Calculated properties

With GGA-PBEsol, we obtain for MoGeSi in I4mm, No. 107 a D(E) averaged from about 0.2 eV below to about 0.2 eV above E_F of 0.126 states/eV per atom.
Calculations on MoFeAl in I4mm, No. 107 with GGA-PBE yield a D(E) averaged from about 0.2 eV below to about 0.2 eV above E_F of 0.727 states/eV per atom and a mean Fermi velocity ⟨v_F⟩ of 2.951 10⁵ m/s.
Calculations on B2 ZrRu in Pm-3m (at 4 GPa) with WC yield a D(E) averaged from about 0.2 eV below to about 0.2 eV above E_F of 0.302 states/eV per atom.
Calculations on W3Mo5 in C2 (+2.4% biaxial strain in the (001) plane, other dimensions held) with GGA-PBEsol yield a D(E) averaged from about 0.2 eV below to about 0.2 eV above E_F of 0.582 states/eV per atom and a mean in-plane stress (negative in compression) of 14.54 GPa.